Simulation summary

compound & space group & method & remark & Drude plasma energy ħω_p along the c axis [eV] \\
\hline
Ru3AgCu2 & No. 123 & DFT (r2SCAN) & doubtful & 3.777 \\